Computed values

At the PBEsol on HSE06 geometries level, a nitrogen–fluorine defect pair (NO–FO) in monoclinic HfO<sub>2</sub> (S = 1/2 center of charge +1 and roughly C1 symmetry, on one O site coordinated by 3 Hf at 2.08 Å on average and another by 3 Hf at 2.08 Å on average) (remark: this charge is never the stable one) shows a net spin on all the F atoms of 0.01 electrons, a net spin on all the Hf atoms of 0.01 electrons, a net spin on all the N atoms of 0.76 electrons and a net spin on all the O atoms of 0.23 electrons.
According to r²SCAN ΔSCF, an In atom (neighbours O at 2.11, 2.17, 2.20, 2.25 and 2.30 Å; H at 1.92 Å; nearest metal Ga at 3.11 Å; 1.92 Å from the defect) at an O vacancy holding one H (charge +1; as H on metal; the missing O was bonded to 3 In and 1 Ga; nearest metals In at 2.2 Å, Ga at 2.3 Å, In at 2.3 Å, In at 2.7 Å and Ga at 3.6 Å) in amorphous InGaZnO<sub>4</sub> (a-InGaZnO<sub>4</sub>) (remark: not checked against measurements; a learned potential made the glass; without the cell's charged background, about 0.2 eV higher per unit of positive charge) has a core-level In 3d binding-energy shift (relative to its element's mean in the defect-free film) of -0.06 eV.
According to r²SCAN+rVV10, the reaction HfCp(OMe)3 → C8H13HfO3* + H* (by C-H scission; HfCp(OMe)3 = (cyclopentadienyl)trimethoxohafnium) at a full inhibitor layer of butanethiol (bound by BuSH → C4H9S* + ½ H2; 5.7 per nm²), less one molecule per cell, on bare Ru(0001) (1.57 nm² cell) (remark: an unconfirmed saddle) has a reacting C-H distance at the transition state of 1.60 Å, a reacting H-Ru distance at the transition state of 2.12 Å and a reacting C-Ru distance at the transition state of 2.37 Å.
According to RPBE-D3//r²SCAN+rVV10, TaCl<sub>5</sub> on Si-CH<sub>3</sub>-terminated α-cristobalite SiO<sub>2</sub>(101) (4.9 Si-CH<sub>3</sub> per nm²) (intact molecule, surface coverage 0.61 nm^-2) (remark: not checked against measurements) has an adsorption energy (negative if bound) of -0.39 eV.
At the optB88-vdW//r²SCAN+rVV10 level, the reaction HfCp(NMe2)3 → Hf(C5H5)(NMe2)2* + NMe2* (HfCp(NMe2)3 = (cyclopentadienyl)tris(dimethylamido)hafnium) at a full inhibitor layer of isopropanol (bound by iPrOH → C3H7O* + ½ H2; 4.0 per nm²), less one molecule per cell, on bare W(110) (1.48 nm² cell) (remark: not checked against measurements; a product has no bond to the surface, and might desorb; the inhibitors move aside, over an unknown barrier) shows a reaction energy (from the separated reactants to the adsorbed products) of 0.74 eV.
At the r²SCAN ΔSCF on r²SCAN+rVV10 geometries level, a C atom (bonded to 3 H and Si; one of 6 alike) of intact adsorbed SiMe3(NHSiMe3) on bare Si(100) slab with p(2×2) dimer buckling (adsorbate coverage of 0.85 per nm²) (remark: not checked against measurements; at best metastable, as a reacted form is lower) shows a core-level C 1s binding-energy shift (relative to C bonded to 3 H and Si in gaseous SiMe3(NHSiMe3)) of -0.09 eV, an initial-state part of the C 1s shift (relative to C bonded to 3 H and Si in gaseous SiMe3(NHSiMe3)) of 1.75 eV and a final-state (screening) part of the C 1s shift (relative to C bonded to 3 H and Si in gaseous SiMe3(NHSiMe3)) of -1.84 eV.
According to PBEsol, cobalt on a lattice site (CoTi) in hexagonal close-packed Ti (remark: this method missed its lab check) has a lowest principal value of the elastic dipole (positive if it expands the crystal) of -7.3 eV, a middle principal value of the elastic dipole (positive if it expands the crystal) of -5.5 eV and a highest principal value of the elastic dipole (positive if it expands the crystal) of -5.5 eV.
At the PBE0-D3(BJ)/SMD//B3LYP-D4 level, the aqueous cleavage of the Al-O bond of Al(OH)2(H2O)-OSi(OH)3 (a cluster model of a silicate of Al) by HCl (3 further explicit waters, etchant at 1 mol/L, its parts already together, a path on which the metal first binds the new group) (remark: this method missed its lab check; includes the metal's uptake of water; the metal may hold too few waters; forms with a further bridge, which can be much lower, were left out) shows a Gibbs energy of the reactant complex relative to the separated reactants (25 °C) of -35.0 kJ/mol, a Gibbs energy of the first transition state relative to the separated reactants (Al-Cl forms, 25 °C) of -18.1 kJ/mol, a Gibbs energy of the first intermediate relative to the separated reactants (with the bond whole and a new group other than water on the metal, 25 °C) of -35.4 kJ/mol, a Gibbs energy of the second transition state relative to the separated reactants (H transfer, 25 °C) of 4.3 kJ/mol, a Gibbs energy of the second intermediate relative to the separated reactants (with the bond whole and a new group other than water on the metal, 25 °C) of 1.6 kJ/mol and a Gibbs energy of the third transition state relative to the separated reactants (Al-O breaks, 25 °C) of 15.1 kJ/mol.
At the r²SCAN on HSE06 geometries level, the silicon vacancy (VSi) in hafnon (HfO<sub>4</sub>Si) (charge -3, spin 1/2, about Cs symmetry, nucleus: Si with 4 O at 1.62 to 1.63 Å, 3.73 Å from the atom with the most spin) (remark: this charge is never the stable one) shows a net spin on the atom (in its Voronoi cell) of 0.010 electrons.
According to PBE0-D3(BJ) on r²SCAN+rVV10 geometries, one HF molecule in amorphous SiN:H containing 20 at.% hydrogen (modeled as Si<sub>44</sub>N<sub>62</sub>H<sub>26</sub>) (lowest-energy solute site in one amorphous cell, centred 2.1 Å from the nearest atom of the solute-free host, minimum solute–host separation r(H–N) = 1.70 Å) (remark: not checked against measurements; the glass is a bond-switching model; for the intact gas, which may also react with the glass) has a solution energy (from the free gas, negative if bound) of -0.60 eV.
According to dielectric-dependent range-separated hybrid r²SCAN, selenium ad-atom on a free-standing GaSe sheet one layer thick (remark: the defect holds the carrier little better than the perfect sheet does; such values missed their lab check) has a transition level above valence band (+2/+1) of -0.04 eV, a transition level below conduction band (+2/+1) of 3.78 eV and a transition level relative to the vacuum level (+2/+1) of -6.83 eV.